Computed values

GaBP2 (P-4m2)
functional: WC
remark: doubtful: the gap is so narrow that the bands may be inverted
mean electron mass: 0.25 m_e